ZrNiSiH in No. 156
functional: r2SCAN
intrinsic resistivity at 300 K: 55.7 micro-ohm cm